With r2SCAN + transition-state theory with r2SCAN vibrations, we obtain for the zirconium vacancy on the silicon/zirconium-terminated (001) face of C49-type ZrSi<sub>2</sub> (ideal bulk termination) (remark: this method missed its lab check on pure metals' adatoms; its lowest form is Si vacancy plus Si on Zr's site; a lower path may exist; a lower form of the defect may exist; may not be converged with the cell's size; this ideal face wouldn't be stable in equilibrium; an unusually large prefactor, for which the harmonic approximation is untested) a log10 of the defect's own diffusion coefficient in cm²/s at 300 °C (along [100]) of -20.9, a log10 of the surface mass-transport diffusivity δD in cm³/s at 100 °C (along [100], stoichiometric crystal) of -43.5, a log10 of the surface mass-transport diffusivity δD in cm³/s at 300 °C (along [100], stoichiometric crystal) of -31.0 and a log10 of the surface mass-transport diffusivity δD in cm³/s at 400 °C (along [100], stoichiometric crystal) of -27.5. Calculations on Va<sub>Al</sub> in AlZr (Cmcm) with PBEsol + transition-state theory with r2SCAN vibrations (remark: the same calculation in r2SCAN missed its lab check on diffusion in compounds) yield a log10 of the defect's own diffusion coefficient in cm²/s at 300 °C (along a) of -18.0. Calculations on Sc on Si's site paired with one Si vacancy in ScSi (Cmcm) with PBEsol + transition-state theory with r2SCAN vibrations (remark: the same calculation in r2SCAN missed its lab check on diffusion in compounds) yield a log10 of the defect's own diffusion coefficient in cm²/s at 300 °C (along a) of -29.7. Calculations on the Al atom adsorbed on Al–Zr-terminated L12-Al<sub>3</sub>Zr(111) (ideal bulk termination) with RPBE + transition-state theory with r2SCAN vibrations (remark: the same calculation in r2SCAN missed its lab check on pure metals' adatoms) yield a log10 of the defect's own diffusion coefficient in cm²/s at 300 °C of -4.9, a log10 of the surface mass-transport diffusivity δD in cm³/s at 100 °C (stoichiometric crystal) of -26.2, a log10 of the surface mass-transport diffusivity δD in cm³/s at 300 °C (stoichiometric crystal) of -20.4 and a log10 of the surface mass-transport diffusivity δD in cm³/s at 400 °C (stoichiometric crystal) of -18.8. With RPBE + transition-state theory with r2SCAN vibrations, we obtain for atomic Si(ads) on the Si-terminated (011) plane of MnP-type NiSi (most stable bulk-truncated termination) (remark: the same calculation in r2SCAN missed its lab check on pure metals' adatoms) a log10 of the defect's own diffusion coefficient in cm²/s at 300 °C (across [100]) of -4.8, a log10 of the surface mass-transport diffusivity δD in cm³/s at 100 °C (across [100], stoichiometric crystal) of -15.5, a log10 of the surface mass-transport diffusivity δD in cm³/s at 300 °C (across [100], stoichiometric crystal) of -13.5 and a log10 of the surface mass-transport diffusivity δD in cm³/s at 400 °C (across [100], stoichiometric crystal) of -12.9. With r2SCAN + transition-state theory with r2SCAN vibrations, we obtain for the Al vacancy on Al/Sc-terminated C15 Al2Sc(110) (most stable bulk-truncated termination) (remark: this method missed its lab check on pure metals' adatoms; its lowest form is Al vacancy plus Al on Sc's site plus Sc on Al's site; uses lower magnetic states in which it wasn't relaxed; this ideal face wouldn't be stable in equilibrium) a log10 of the defect's own diffusion coefficient in cm²/s at 300 °C (along [-110]) of -10.4, a log10 of the surface mass-transport diffusivity δD in cm³/s at 100 °C (along [-110], stoichiometric crystal) of -33.2, a log10 of the surface mass-transport diffusivity δD in cm³/s at 300 °C (along [-110], stoichiometric crystal) of -24.9 and a log10 of the surface mass-transport diffusivity δD in cm³/s at 400 °C (along [-110], stoichiometric crystal) of -22.6. Calculations on the Ru adatom on Ru/Si-terminated Pnma Ru2Si(010) (ideal bulk termination) with RPBE + transition-state theory with r2SCAN vibrations (remark: the same calculation in r2SCAN missed its lab check on pure metals' adatoms; its lowest form is Ru on Si's site plus Si adatom; this ideal face wouldn't be stable in equilibrium) yield a log10 of the defect's own diffusion coefficient in cm²/s at 300 °C (across [100]) of -8.9, a log10 of the surface mass-transport diffusivity δD in cm³/s at 100 °C (across [100], stoichiometric crystal) of -37.0, a log10 of the surface mass-transport diffusivity δD in cm³/s at 300 °C (across [100], stoichiometric crystal) of -27.0 and a log10 of the surface mass-transport diffusivity δD in cm³/s at 400 °C (across [100], stoichiometric crystal) of -24.3. With PBEsol + transition-state theory with r2SCAN vibrations, we obtain for the silicon adatom on the silicon-terminated (021) face of C49-phase HfSi<sub>2</sub> (ideal bulk termination) (remark: the same calculation in r2SCAN missed its lab check on pure metals' adatoms; a lower path may exist; another, rearranged cut of this plane is lower; this ideal face wouldn't be stable in equilibrium) a log10 of the defect's own diffusion coefficient in cm²/s at 300 °C (across [100]) of -12.2. Calculations on the Si vacancy on Si-terminated B20 RhSi(110) (ideal cut, lowest-energy termination) with PBEsol + transition-state theory with r2SCAN vibrations (remark: the same calculation in r2SCAN missed its lab check on pure metals' adatoms) yield a log10 of the defect's own diffusion coefficient in cm²/s at 300 °C (along [001]) of -17.1, a log10 of the surface mass-transport diffusivity δD in cm³/s at 100 °C (along [001], stoichiometric crystal) of -43.2, a log10 of the surface mass-transport diffusivity δD in cm³/s at 300 °C (along [001], stoichiometric crystal) of -31.6 and a log10 of the surface mass-transport diffusivity δD in cm³/s at 400 °C (along [001], stoichiometric crystal) of -28.4. With RPBE + transition-state theory with r2SCAN vibrations, we obtain for the V adatom on the Al-terminated D0_22-Al<sub>3</sub>V(101) surface (most stable bulk-truncated termination) (remark: the same calculation in r2SCAN missed its lab check on pure metals' adatoms; its lowest form is V on Al's site plus Al adatom; uses lower magnetic states in which it wasn't relaxed; this ideal face wouldn't be stable in equilibrium) a log10 of the defect's own diffusion coefficient in cm²/s at 300 °C (along [010]) of -13.4, a log10 of the surface mass-transport diffusivity δD in cm³/s at 100 °C (along [010], stoichiometric crystal) of -30.1, a log10 of the surface mass-transport diffusivity δD in cm³/s at 300 °C (along [010], stoichiometric crystal) of -23.1 and a log10 of the surface mass-transport diffusivity δD in cm³/s at 400 °C (along [010], stoichiometric crystal) of -21.2. Calculations on substitutional Si on the W sublattice paired with a single W vacancy in pentatungsten trisilicide (I4/mcm) with r2SCAN + transition-state theory with r2SCAN vibrations (remark: this method missed its lab check on diffusion in compounds; a lower path may exist) yield a log10 of the defect's own diffusion coefficient in cm²/s at 300 °C (in the basal plane) of -36.0. Calculations on Al-Nb divacancy in Al3Nb (I4/mmm) (D022 structure) with PBEsol + transition-state theory with r2SCAN vibrations (remark: the same calculation in r2SCAN missed its lab check on diffusion in compounds; a lower path may exist) yield a log10 of the defect's own diffusion coefficient in cm²/s at 300 °C (along c) of -30.2.